Computed values

## amorphous oxide with a metal composition of In:Ga:Zn = 10:1:1, In atom (bonded to 5 O; 3.70 Å from the defect) at an O vacancy (charge +2; the missing O was bonded to 4 In; nearest metals In at 2.1 Å, In at 2.2 Å, In at 2.5 Å, In at 2.6 Å and Zn at 3.4 Å)
r²SCAN results
remark: not checked against measurements; a learned potential made the glass; without the cell's charged background, about 0.2 eV higher per unit of positive charge; with the core hole its sign may differ
In 1s binding energy shift in the initial-state approximation, relative to the In mean in the pristine film: -0.53 eV
initial-state In 1s core-level binding energy shift relative to the same atom in the defect-free structure: 0.01 eV

## a single Sn adatom at a close-packed step of Ag(100)
r²SCAN+rVV10 results
remark: this method missed its lab check on barriers
terrace migration energy for hopping, upper terrace: 0.627 eV
diffusion barrier for hopping along the lower step edge: 0.323 eV
step-edge crossing barrier for a downward hop, referenced to the adatom at the upper edge: 0.978 eV
Schwoebel barrier for hopping over the step edge (descent saddle less terrace saddle): 0.382 eV
step-edge exchange barrier for downward transport, referenced to the adatom at the upper edge: 0.345 eV
Ehrlich–Schwöbel barrier via atomic exchange (saddle-point energy at the step minus that on the terrace): -0.252 eV

## monoclinic ZrO2 (space group P21/c), Y on Zr's site next to a vacancy of O, charge +1, on the O site with 3 Zr at 2.05 to 2.16 Å, atom: O with 2 Zr at 2.00 to 2.11 Å and 1 Y at 2.24 Å, 2.2 Å from the defect
HSE06 ΔSCF on r²SCAN geometries results
remark: such values missed their lab check
ΔE_B(O 1s) relative to the same site in the perfect lattice: 0.20 eV
ΔE_B(O 1s) relative to the perfect-crystal O site average: -0.05 eV

## tetragonal MoSi₂ (space group I4/mmm), point defect Nb_{Si}, rich limits set by the pure elements or spontaneous vacancies, ignoring other compounds
r²SCAN results
remark: not checked against measurements; may not be converged with the cell's size
solution energy of Nb under Mo-rich conditions, relative to bulk Nb: 1.77 eV
solution energy of Nb under Si-rich conditions, relative to bulk Nb: 2.48 eV

## amorphous In2O3, In atom (bonded to 5 O at 2.07 to 2.20 Å) (the lower in coupling of 2 such), defect-free, quenched sample 6
HSE06 on r²SCAN geometries results
remark: such values missed their lab check, which had only other elements; a learned potential made the glass
¹¹⁵In quadrupolar coupling constant C_Q: -236 MHz

## V_Ge near the interface of HfO₂-capped SiO₂ on Si₀.₅Ge₀.₅(001) strained to Si, 1.7 Å into the Si0.5Ge0.5 from interface 1, the upper (001) face of Si0.5Ge0.5 against SiO2, at a site bonded to 4 Si, Fermi level at the VBM of Si0.5Ge0.5, against Ge
r²SCAN results
remark: one site in one model; includes a wider rearrangement of the stack; not checked against measurements
formation energy (q = 0): 3.03 eV
formation energy (q = -1): 3.03 eV

## m-HfO₂, (V_{O} + W_{Hf}) complex, on the O site with 4 Hf neighbours at a mean 2.20 Å, net spin 2 μB at charge 0 and 3 μB at charge -1, in a metastable form at charge -1
HSE results
remark: from an extrapolated curve; such barriers missed their lab check, and real ones can be far lower
height of the crossing point above the initial-state minimum in the configuration coordinate diagram, electron capture at q = 0: 0.03 eV
Marcus barrier height for electron trapping at the defect with charge 0: 0.03 eV

## TaN (space group P-62m), Be on Ta's site, the lowest of the inequivalent sites
r²SCAN results
local magnetic moment on Be: 0 μB
relaxation volume: -3.5 Å^3
d_min(Be-N): 1.76 Å

## an N dangling bond (backed by three Ga) near the interface of Al2O3 on GaN(0001), 1.0 Å into the GaN from interface 2, the N face, (000-1), of GaN against Al2O3, total charge 0, reaction: N-H + H′2 → N-H′ + HH′
r²SCAN results
remark: one path at one site in one model; only H's modes are counted; not checked against measurements
zero-point vibrational energy (ZPVE) correction to the forward barrier height, with H: -0.135 eV
zero-point energy contribution to the forward reaction barrier for deuterium: -0.096 eV
zero-point vibrational energy correction to the reverse activation barrier, ordinary hydrogen (¹H): -0.136 eV
ZPE(transition state) − ZPE(final state) for deuterium: -0.096 eV
zero-point energy contribution to ΔE of reaction, with hydrogen: 0.000 eV
zero-point energy correction to the reaction energy, with deuterium: 0.000 eV

## Si interface diffusion at the Mo(110) ∥ TiN(111) CSL interface (Ti termination), matched at 14:13 surface cells, rotated by 0.8°, TiN strained by 0.2% and -2.7%
RPBE results
remark: the same calculation in r2SCAN missed its lab check; an idealized interface
ΔE_sub of Si relative to the most stable Si state there: 0.00 eV
energy difference between the substitutional Si–vacancy pair on Mo sites and the most stable state of Si there: 2.36 eV
E(Si interstitial or interstitialcy) − E(most stable Si state there): 2.40 eV

## hexagonal La₂O₃ (space group P3̄m1), (V_{O} + Sr_{La}) complex, charge 0, spin 1/2, on the O site with 6 La at a mean 2.73 Å, about Cs symmetry, nucleus: La with 7 O at 2.35 to 2.73 Å, 3.82 Å from the atom with the most spin, mean of 2 alike
DD-PBE0 on HSE06 geometries results
N↑ − N↓ in the atom's Voronoi cell: 0.001 electrons

## NiCl₂(101̄4) plus one NiCl₂ unit, reaction Ni* + NMe3(g) → Ni(NMe3)* at the added Ni atom (originally bonded to 4 Cl), 1.44 nm² cell
HSE06-D3(BJ)//r²SCAN+rVV10 results
remark: not checked against measurements
ΔE of ligand uptake: -1.90 eV

## α-quartz GeO₂ (space group P3₁21), (F_{O} + F_{O}) complex, charge 0, atom: F with 1 Ge at 1.78 Å, part of the defect
HSE06 ΔSCF on r²SCAN geometries results
remark: such values missed their lab check, which had only other elements
F 1s core-level binding energy shift relative to substitutional F on the O site in charge state +1: -3.37 eV

## tantalum-doped rutile GeO₂ (P42/mnm), 4.17% Ge-site substitution, 1.5×10²¹ cm⁻³, periodic array of neutral dopants, at the undoped r2SCAN lattice, no spin-orbit coupling
r²SCAN results
remark: not checked against measurements; dopant states pin the Fermi level, so the carrier count is an estimate
Fermi level relative to the conduction band minimum in the rigid-band model of the undoped host with the same number of electrons: 0.377 eV
density of states at the Fermi energy for a rigid-band model of the pristine host with equal electron density: 7.2e+20 per eV per cm³

## hydroxylated α-cristobalite SiO₂(101) (single silanols, 4.9 OH/nm²), loss peak (mostly the O-H stretch of weakly hydrogen-bonded OH bonded to Si) in the infrared difference spectrum (after less before, reacting groups only, field normal to the surface, 20 cm-1 line width) of the step Hf-O-H* + SiMe3(NMe2) → Hf-O-SiMe3* + HNMe2 (earlier: HfCl4 binds at O-H and loses Cl as HCl, then H2O replaces the grafted group's Cl with OH, releasing HCl (three times)), 1.6 nm² cell
r²SCAN+rVV10 results
remark: such values missed their lab check in r2SCAN+rVV10; the product may have lower forms
vibrational frequency in the harmonic approximation: 3687 1/cm

## indium- and phosphorus-doped TiO₂ anatase (1 In and 1 P in place of titanium in 16 formula units), lowest arrangement found, stress-free
GGA-PBEsol results
remark: the same calculation in r2SCAN+rVV10 missed its lab check; these methods wrongly put other TiO2 phases below rutile
E_rel (rutile reference): -60.1 meV per formula unit

## (111) face of bare platinum, ordered monolayer of the thiol C2H6S (R-SH → RS* + ½ H2, R = ethyl), 4.28 molecules per nm², 2 per cell
rev-vdW-DF2 results
mean number of adsorbate–substrate bonds: 2.5 per molecule
mean d(S_mol–Pt_surf): 2.43 Å

## (0001) face of bare ruthenium, ordered monolayer of the phosphonic acid C12H27O3P (R-PO(OH)2 → RPO3H* + ½ H2, R = dodecyl), 3.17 molecules per nm², 1 per cell
optB88-vdW on rev-vdW-DF2 geometries results
remark: not checked against measurements; noisy by about 0.05 eV
WF of the uncoated surface: 5.32 eV

## (Sc, F) co-substituted perovskite BaZrO₃ (1 Sc on Zr sites and 1 F on O sites per 8 formula units), lowest arrangement found, stress-free, space group Pm, pseudocubic axes a ≤ b ≤ c
GGA-PBEsol results
remark: the same calculation in r2SCAN+rVV10 missed its lab check; the cell is polar, so this may be a frozen ferroelectric's response; its symmetry isn't settled
ω_soft (E ∥ a): 107 1/cm
frequency of the b-polarised soft phonon: 99 1/cm
soft-mode frequency along the c axis: 117 1/cm
fractional soft-mode contribution to ε_ion along a: 0.25
fraction of the b-axis ionic permittivity due to the soft mode: 0.38
soft-mode fraction of the ionic dielectric constant along c: 0.34

## wurtzite Al₀.₆₇Sc₀.₃₃N doped with 16.7% Y on the cation sites, (0001) film at 0% biaxial strain, one quasi-random Al24Sc16Y8N48 cell, uniform polarization reversal through the layered hexagonal structure
GGA-PBEsol results
half of the polarisation reversal 2P_s along the c-axis: 85.5 μC cm⁻²

## corundum (Al₂O₃), (Mg_{Al} + Mg_{Al}) complex, in its lowest form at each charge
r²SCAN results
remark: the supercell may bias an open shell's anisotropy; not checked against measurements
formation energy sensitivity to equibiaxial tensile strain in the (001) plane for the defect with charge 0, ∂E_form/∂ε: -220 meV/%
rate of change of the formation energy with uniaxial-stress tensile strain along [100], q = 0, lowest value over orientations: -108 meV/%
rate of change of the formation energy with uniaxial-stress tensile strain along [100], q = 0, highest value over orientations: -50 meV/%

## Co (space group Fm-3m), adsorbed atomic Cl on the (111) surface, unreconstructed, with the B step (close-packed, with a triangular microfacet), on the vicinal (332) surface with terraces 11.3 Å wide, one Cl per 7.3 Å of step, with Cl in the terrace's middle, in an fcc hollow, bonded to 3 Co of the terrace
GGA-PBEsol results
local magnetic moment on Cl: 0.1 μB

## elementary step SiH₂Cl₂* → SiHCl₂* + H* on the Ir-precovered (19.1 per nm²) Si-terminated IrSi(011) surface, axes b < a < c, 1.57 nm² cell
harmonic transition-state theory on rev-vdW-DF2 results
remark: this method missed its lab check on clean surfaces' barriers; an adsorbed state may be short-lived; the saddle is mainly another motion than the bond's breaking
log10 of the backward rate constant in site⁻¹ s⁻¹ at 300 °C and unit coverages: -5.9

## Si(001) 2x1 (rest of the surface covered with Cl), reaction F* + H* → HF(g) (recombinative desorption) at the two atoms of one dimer (Si-F and Ge-H), 2.36 nm² cell
HSE06-D3(BJ)//r²SCAN+rVV10 results
remark: r2SCAN+rVV10 missed its lab check on barriers
E_a: 2.45 eV
reverse activation barrier E_a,r with respect to the adsorbed products: 0.12 eV
overall barrier for reaction and desorption, taken as the largest uphill energy difference from any earlier to any later state: 2.65 eV

## orthorhombic ZrSi₂ (space group Cmcm), Sb impurity, rich limits set by the pure elements or spontaneous vacancies, ignoring other compounds
optB86b-vdW on r²SCAN geometries results
remark: the same calculation in r2SCAN missed its lab check
Q (V_Si mechanism, equilibrium, Zr-rich, from the most stable site): 0.68 eV
equilibrium E_a for Si-vacancy-assisted diffusion from the ground-state site, Si-rich: 1.69 eV

## amorphous oxide with a metal composition of In:Ga:Zn = 2:1:3, Ga atom (bonded to 4 O; 3.21 Å from the defect) at an O vacancy holding one H (charge +1; as H on metal; the missing O was bonded to 3 In; nearest metals In at 2.1 Å, In at 2.2 Å, In at 2.6 Å, Ga at 2.7 Å and Ga at 3.2 Å)
HSE06 on r²SCAN geometries results
remark: such values missed their lab check; a learned potential made the glass
nuclear quadrupole coupling constant C_Q of ⁷¹Ga: -23.1 MHz

## HfZrO₄ (space group Pc), (Ta_{Hf} + N_{O}) complex, polar orthorhombic phase, Hf and Zr in alternate (001) planes, charge -1, spin 1/2, on the O site with 2 Hf and 2 Zr at a mean 2.19 Å, about C1 symmetry, nucleus: Ta with 1 N at 2.03 Å and 6 O at 2.06 to 2.35 Å, part of the defect and with the most spin
PBEsol on HSE06 geometries results
remark: transition-metal guests' couplings missed their lab check; much of the isotropic part may be the PAW potential's error; the PAW potential made test molecules' isotropic parts too large; the orbital term is left out, and may be large; the isotropic part lacks core polarization
isotropic hyperfine coupling constant of ¹⁸¹Ta: -193 MHz

## clean GaN(101̄0), surface Ga atom (bonded to 3 N, and to Cl of the adsorbate; 0.2 Å below the adsorbate-free surface's top heavy atom) beside intact adsorbed Cl2, coverage 1.01 per nm²
HSE06 ΔSCF on r²SCAN+rVV10 geometries results
remark: its lab check passed, but had no case like this; at best metastable, as a reacted form is lower
Ga 2p3/2 relative binding energy (substrate line set to zero): 0.75 eV

## zinc-blende SiC, point defect Mn_{Si}, neutral, 3 unpaired electrons
r²SCAN + T-matrix and Boltzmann transport results
remark: this method missed its lab check; leaves out scattering by the defect's spin or reorientation; rough, as its electronic state depends on the k-points; rough, as an atom is too loosely held to be harmonic; sensitive to a small gap between the defect's levels
n_defect for a 10% reduction in κ_L at room temperature: 1.4e+17 cm⁻³
n_defect for a 50% reduction in κ_L at room temperature: 7.7e+18 cm⁻³

## gas-phase reaction HfCpCl3 + Si(OH)3(Si(OH)3) → Hf(Si(OH)3)Cl3 + Si(OH)3(cyclo[CHCHCHCHCH]), second reactant: a molecular model of an oxygen vacancy, which is an Si-Si bond; surface modeled: silica
ωB97X-D3(BJ) results
reacting Hf-C bond length in reactant 1: 2.47 Å
Mayer bond order of the first reactant's reacting hafnium–carbon bond: 1.82
first reactant's Hirshfeld charge on hafnium: 0.56 e
Si-Si bond length (reacting bond, second reactant): 2.32 Å
MBO of the reacting Si–Si bond in reactant 2: 0.88
second reactant's Hirshfeld charge on the reaction-site silicon atom: 0.42 e

## inward diffusion of O at the Co/Si-terminated CoSi2(110) surface, the most weakly bound atom of an adsorbed layer of 4.9 O atoms/nm² (4 per cell), with the others left on the surface, from its most stable site up to 2.15 Å deep to that 2.15 to 4.3 Å deep
RPBE on rescaled rev-vdW-DF2 geometries results
remark: not checked against measurements; a whole plane shifted sideways, so it may depend on the slab's size; not the effective barrier, as the route passes a lower minimum that would trap the atom
transition-state energy relative to the initial state, excluding zero-point energy: 0.58 eV

## cubic In₄AsP₃ (space group P4̄3m), point defect I_{P}, an ordered alloy
r²SCAN+rVV10 results
distance between I and its nearest neighbor In in the +2 charge state: 3.03 Å
off-center distance of the I dopant, charge state +2: 0.01 Å